Simulation summary

Compound, Space group, System, Method, Remark, Result
an O vacancy near the interface of amorphous La2O3 on amorphous SiO2, -, "5.8 Å into the amorphous La2O3 from interface 2, at a site bonded to 3 La", TASK, one site in one model; the glass itself may hold the carrier; the same calculation in HSE06 missed its lab check, transition level above valence band of amorphous La2O3 (+1/0) 4.03 eV
"Si(100)-(2×1), with one OH and one H on each dimer, and every OH on the same side of the row", -, "C atom (in a molecule with no bond to the surface; bonded to 3 H and Si; one of 6 alike) of intact adsorbed SiMe3(NHSiMe3), coverage 0.85 per nm²", HSE06 ΔSCF on r²SCAN+rVV10 geometries, "its lab check passed, but had no case like this; the surface is metastable, as it has a lower form", "core-level C 1s binding energy (from the vacuum level of the adsorbate-free surface, calibrated to one measured line) 288.93 eV"
amorphous 1:4:1 indium-gallium-zinc oxide, -, "O atom (bonded to 3 Ga; 3.74 Å from the defect) at interstitial H (charge +1; as a hydroxyl; nearest metals Ga at 2.4 Å, Ga at 2.4 Å, Ga at 2.8 Å, Zn at 3.0 Å and Ga at 3.1 Å)", r2SCAN, such values missed their lab check; a learned potential made the glass, quadrupole coupling C_Q of ¹⁷O 5.25 MHz; field-gradient asymmetry η 0.34
rock salt ZnO with Mn on 25% of the cation sites, -, "stress-free, one quasi-random Zn36Mn12O48 cell", HSE06 on r²SCAN+rVV10 geometries, not checked against measurements; an electronic state is unsure, highest filled level relative to the wurtzite phase's (aligned at the anions) 0.54 eV; lowest empty level relative to the wurtzite phase's (aligned at the anions) 0.37 eV
Ir, Fm-3m, "free-standing 1.52 nm diameter [111] nanowire, 85 atoms per repeat", r2SCAN, -, density of states at the Fermi level 1.10 states/(eV atom)
substitutional C on an O site with added H near the amorphous Al₂O₃/amorphous In₃GaZn₂O₈ interface, -, 2.3 Å from interface 1 on the amorphous In₃GaZn₂O₈ side, HISS, one site in one model; the glass itself may hold the carrier; the passivant doesn't stay bonded at the defect; includes a wider rearrangement of the stack; an unsure charge correction; its depth differs with its charge; the same calculation in HSE06 missed its lab check, transition level above valence band of amorphous In3GaZn2O8 (+7/+5) 2.96 eV
gas-phase conversion of NiCl₂ to Ni(CH₃CH₂O)Cl via protonolysis by CH₃CH₂OH with release of HCl, -, -, ωB97M-V//ωB97X-D3(BJ), this method missed its lab check on transition metals' reaction enthalpies, reaction enthalpy at 298 K 53.5 kJ/mol; Gibbs energy of reaction at 100 °C and 1 bar 53.1 kJ/mol; Gibbs energy of reaction at 200 °C and 1 bar 53.3 kJ/mol; Gibbs energy of reaction at 300 °C and 1 bar 53.4 kJ/mol; Gibbs energy of reaction at 400 °C and 1 bar 53.5 kJ/mol
bare (0001)-oriented Ru, -, "band of the skeletal bend at C bonded to O and Ru (mixed with the skeletal bend at Ru bonded to C and 9 Ru; 2 modes per cell) at the reacting site before the step W(CO)5* → W(CO)4* + CO* (earlier: W(CO)6 dissociates at its bond to CO), 1.0 nm² per periodic cell", r²SCAN+rVV10, such values missed their lab check in r2SCAN+rVV10, harmonic wavenumber (intensity-weighted mean) 434 cm-1
gaseous Ga(NHMe)3, -, name: tris(methylamido)gallium, binary-encounter-Bethe (BEB) theory on G0W0 levels//ωB97X-D3(BJ), not checked against measurements, "electron-impact ionization rate coefficient (Maxwellian electrons, kT = 2 eV) 7.9e-16 m³/s; electron-impact ionization rate coefficient (Maxwellian electrons, kT = 3 eV) 5.2e-15 m³/s; electron-impact ionization rate coefficient (Maxwellian electrons, kT = 5 eV) 3e-14 m³/s; electron-impact ionization rate coefficient (Maxwellian electrons, kT = 10 eV) 1.4e-13 m³/s"
C-type yttrium(III) oxide, -, "Y-site vacancy neighboring a F-on-O substitution, charge -1, spin 1/2, on the Y site with 6 O at a mean 2.28 Å, about C1 symmetry, nucleus: O with 4 Y at 2.27 to 2.37 Å, 2.76 Å from the atom with the most spin", HSE06, this charge is never the stable one, isotropic ¹⁷O hyperfine coupling a -5.95 MHz; axial ¹⁷O hyperfine coupling b (A∥ = a + 2b) -7.29 MHz; quadrupole coupling eQVzz/h of ¹⁷O -0.55 MHz; field-gradient asymmetry η 0.61; net spin on the atom (in its Voronoi cell) 0.040 electrons; net s spin on the atom (in its PAW sphere) 0.001 electrons
tetragonal ruthenium oxide, P4₂/mnm, S hopping between interstitial positions, r²SCAN+rVV10 on rescaled r²SCAN geometries, "not checked against measurements; run without spin, though r2SCAN would give the crystal moments; a lower path may have been missed", migration barrier for diffusion in three dimensions (without zero-point energy) 1.68 eV; migration barrier for diffusion in three dimensions (with zero-point energy from r2SCAN) 1.61 eV
heavily Se-doped Si₃Ge (P-4m2) with 6.25% substitution on the Ge sublattice (7.5×10²⁰ cm⁻³), -, "non-SOC calculation, ordered alloy host at its undoped r2SCAN lattice constants, periodic neutral impurity array", TASK on r²SCAN geometries, not checked against measurements; its carriers are neither clearly free nor bound, shift of the valence band edge on doping (aligned at the host's cores) -0.109 eV; spectral weight kept by the valence band edge 97 %; share of the valence band edge on Se 2.0 %
amorphous In-Zn oxide (In:Zn = 1:2), -, "O atom (bonded to 2 In and 2 Zn; 3.94 Å from the defect) at interstitial H (charge -1; as H on metal; nearest metals Zn at 1.7 Å, In at 2.0 Å, Zn at 2.7 Å, In at 2.8 Å and Zn at 2.9 Å)", HSE06 on r²SCAN geometries, such values missed their lab check; a learned potential made the glass; usually not the lowest form at this charge; includes a lasting rearrangement of the glass, quadrupole coupling C_Q of ¹⁷O -2.42 MHz
cubic-derived (Fm-3m) HfO₂ (111) film with 5 layers of metal ions and vacuum on both sides, -, each surface carrying 1 added HF per 44 Å², r²SCAN+rVV10, not checked against measurements, energy of the crystal that it was cut from relative to the bulk monoclinic (P21/c) phase 203.1 meV per cation
substitutional N on an O site with added H near the amorphous SiO₂/amorphous InGaZnO₄ interface, -, 6.5 Å from interface 1 on the amorphous InGaZnO₄ side, HSE06, one site in one model; one charge is only metastable; the glass itself may hold the carrier; the passivant doesn't stay bonded at the defect; includes a wider rearrangement of the stack; an unsure charge correction; this method missed its lab check, transition level above valence band of amorphous InGaZnO4 (+5/+4) 3.34 eV
hexagonal La2O3, P-3m1, "Sb on La's site, charge -1, spin 1/2, about Cs symmetry, nucleus: O with 3 La at 2.28 to 2.33 Å, 3.02 Å from the atom with the most spin", DD-PBE0 on HSE06 geometries, "this charge is never the stable one; the sign means little, as η is near 1", quadrupole coupling eQVzz/h of ¹⁷O 1.01 MHz
amorphous InGaZnO4 of low density (5.24 g/cm³), -, "Zn atom (bonded to 4 O; 2.38 Å from the defect) at interstitial H (charge +1; as a hydroxyl; nearest metals Zn at 2.4 Å, Zn at 2.4 Å, Zn at 2.7 Å, In at 2.8 Å and Ga at 2.9 Å)", LAK on r²SCAN geometries, such values missed their lab check; a learned potential made the glass; includes a lasting rearrangement of the glass, quadrupole coupling C_Q of ⁶⁷Zn 19.6 MHz
clean TiN(100), -, "ordered monolayer of the thiol C12H23F3S (R-SH → RS* + ½ H2, R = 12,12,12-trifluorododecyl), 3.74 molecules/nm², 1 per cell", r²SCAN+rVV10 on rev-vdW-DF2 geometries, this kind of calculation missed its lab check; such changes were mostly too negative, change in work function on coating 2.43 eV
P replacing Si at the (211) twin in C11b-structured MoSi₂, -, "Si substitutional site, 2.5 Å off the boundary plane, 1 solute/0.85 nm²", r2SCAN, not checked against measurements, segregation energy from a substitutional site in bulk MoSi2 (negative if bound) -0.03 eV
gaseous MoF5(NiPr2), -, name: (diisopropylamido)pentafluoromolybdenum, binary-encounter-Bethe (BEB) theory on G0W0 levels//ωB97X-D3(BJ), not checked against measurements, "electron-impact ionization rate coefficient (Maxwellian electrons, kT = 2 eV) 2.3e-16 m³/s; electron-impact ionization rate coefficient (Maxwellian electrons, kT = 3 eV) 2.7e-15 m³/s; electron-impact ionization rate coefficient (Maxwellian electrons, kT = 5 eV) 2.4e-14 m³/s; electron-impact ionization rate coefficient (Maxwellian electrons, kT = 10 eV) 1.5e-13 m³/s"
CuAu-I Ga₀.₅Al₀.₅As, -, "Sr-on-Ga substitution, alloy with an ordered atomic arrangement", HSE06, -, "distance from the Sr atom to its nearest neighbour, As (charge +1) 2.90 Å; displacement of the Sr atom from the lattice site (charge +1) 0.76 Å; distance from the Sr atom to its nearest neighbour, As (charge 0) 2.86 Å; displacement of the Sr atom from the lattice site (charge 0) 0.47 Å; distance from the Sr atom to its nearest neighbour, As (charge -1) 2.87 Å; displacement of the Sr atom from the lattice site (charge -1) 0.45 Å"
Ge(111)–H (one H per surface Ge) after uptake of 14.4 O per nm², -, "reaction O(g) → O(surface), 1.25 nm² slab cell", r²SCAN+rVV10, "this method missed its lab check on metals; a rebuilt layer, which a real surface needn't reach", mean reaction energy (from zero up to this coverage) -5.40 eV
a bilayer of SnSSe (Se-Sn-S from the bottom) on SnSe2 with its upper layer shifted 7/12 of the cell's long diagonal from AbC CaB stacking, -, "sites lettered from the bottom, anions in capitals, strained to a common lattice, AbC AbC is at 1/3", r²SCAN+rVV10, not checked against measurements, energy relative to AbC AbC stacking 20.90 meV per unit cell; interlayer spacing between the facing atomic planes 3.296 Å; electrostatic potential step (vacuum above minus below) -300.6 mV
hydroxylated α-Al₂O₃(0001) surface with 15.3 bridging OH groups per nm², -, "Ru atom (in a molecule with no bond to the surface; bonded to 7 C) of intact adsorbed tricarbonyl(2,3-dimethylbutadiene)ruthenium, adsorbed at a surface density of 0.73 × 10¹⁴ per cm²", HSE06 ΔSCF on r²SCAN+rVV10 geometries, "its lab check passed, but had no case like this; its calibration, in a metal, may not carry over; less sure for a transition metal in a compound", "core-level Ru 3d5/2 binding energy (from the vacuum level of the adsorbate-free surface, calibrated to one measured line) 286.02 eV"